Calculated properties

hybrid DFT (HSE06) run on zinc-blende boron nitride, H at an interstitial site complexed with a C atom occupying a B lattice site, charge -1, spin 1/2, about Cs symmetry, nucleus: N with 1 C at 1.44 Å and 3 B at 1.53 to 1.61 Å, 1.44 Å from the atom with the most spin, mean of 2 alike (remark: this charge is never the stable one) finished: p-orbital spin population in the atom's PAW sphere = 0.008 electrons
hybrid DFT (HSE06) run on bixbyite indium(III) oxide in Ia-3, cubic, N at an interstitial site, charge +2, spin 1/2, about C1 symmetry, nucleus: O with 1 N at 1.34 Å and 2 In at 2.21 to 2.27 Å, 1.34 Å from the atom with the most spin finished: p-orbital spin population in the atom's PAW sphere = 0.106 electrons
hybrid DFT (HSE06) run on α-Al2O3 in R-3c, Ca on Al's site next to Cl on O's site, charge +2, spin 1, about C1 symmetry, nucleus: O with 3 Al at 1.85 to 1.93 Å, 1 Ca at 2.09 Å and 1 O at 2.11 Å, 2.11 Å from the atom with the most spin finished: p-orbital spin population in the atom's PAW sphere = 0.309 electrons
hybrid DFT (HSE06) run on α-quartz silicon dioxide in P3221, trigonal, S atom occupying an O lattice site complexed with a Mg atom occupying a Si lattice site, charge +1, spin 1/2, about C1 symmetry, nucleus: O with 1 S at 1.59 Å and 1 Si at 1.72 Å, 1.59 Å from the atom with the most spin (remark: this charge is never the stable one) finished: p-orbital spin population in the atom's PAW sphere = 0.107 electrons
hybrid DFT (HSE06) run on m-hafnia, Sc atom occupying a Hf lattice site complexed with a F atom occupying an O lattice site, charge +1, spin 1/2, on the O site with 3 Hf at a mean 2.08 Å, about C1 symmetry, nucleus: O with 1 Sc at 2.16 Å and 2 Hf at 2.17 to 2.23 Å, with the most spin finished: p-orbital spin population in the atom's PAW sphere = 0.655 electrons
hybrid DFT (HSE06) run on argutite (germania), vacant O site complexed with a F atom occupying an O lattice site, charge 0, spin 1/2, about C2v symmetry, nucleus: O with 3 Ge at 1.87 to 1.98 Å, 1.98 Å from the atom with the most spin, mean of 2 alike finished: p-orbital spin population in the atom's PAW sphere = 0.008 electrons
hybrid DFT (HSE06) run on ordered Hf0.5Zr0.5O2 in Pc, monoclinic, vacant O site complexed with a Sc atom occupying a Hf lattice site, polar orthorhombic phase, Hf and Zr in alternate (001) planes, charge 0, spin 1/2, on the O site with 2 Hf and 1 Zr at a mean 2.11 Å, about C1 symmetry, nucleus: O with 1 Hf at 2.03 Å, 1 Zr at 2.13 Å and 1 Sc at 2.14 Å, 3.15 Å from the atom with the most spin finished: p-orbital spin population in the atom's PAW sphere = 0.012 electrons
hybrid DFT (HSE06) run on cubic Y2O3 in Ia-3, Ge on Y's site next to a vacancy of Y, charge -1, spin 1/2, on the Y site with 6 O at a mean 2.28 Å and the Y site with 6 O at a mean 2.28 Å, about C1 symmetry, nucleus: O with 1 Ge at 1.81 Å and 3 Y at 2.49 to 2.67 Å, 2.68 Å from the atom with the most spin (remark: this charge is never the stable one) finished: p-orbital spin population in the atom's PAW sphere = 0.052 electrons
hybrid DFT (HSE06) run on gallium(III) nitride, Sc atom occupying a Ga lattice site complexed with a Mn atom occupying a Ga lattice site, charge +2, spin 1, about Cs symmetry, nucleus: N with 1 Mn at 1.80 Å and 3 Ga at 2.04 Å, 1.8 Å from the atom with the most spin, mean of 2 alike finished: p-orbital spin population in the atom's PAW sphere = -0.064 electrons
hybrid DFT (HSE06) run on beta-gallium(III) oxide in C2/m, monoclinic, Mg atom occupying a Ga lattice site complexed with an Al atom occupying a Ga lattice site, charge +1, spin 1, on the Ga site with 6 O at a mean 2.00 Å and the Ga site with 6 O at a mean 2.00 Å, about C1 symmetry, nucleus: O with 1 Ga at 1.93 Å, 1 Al at 2.00 Å and 1 Mg at 2.16 Å, 3.23 Å from the atom with the most spin finished: p-orbital spin population in the atom's PAW sphere = 0.683 electrons
hybrid DFT (HSE06) run on ZrSiO4 in I41/amd, vacancy of O next to a vacancy of Si, charge -1, spin 1/2, about C1 symmetry, nucleus: O with 2 Zr at 2.07 to 2.15 Å and 1 O at 2.23 Å, with the most spin (remark: this charge is never the stable one) finished: p-orbital spin population in the atom's PAW sphere = 0.708 electrons
hybrid DFT (HSE06) run on monoclinic zirconium dioxide, Ir atom occupying a Zr lattice site, charge +3, spin 2, about C1 symmetry, nucleus: O with 1 Ir at 1.88 Å and 2 Zr at 2.26 to 2.48 Å, 1.88 Å from the atom with the most spin finished: p-orbital spin population in the atom's PAW sphere = 0.322 electrons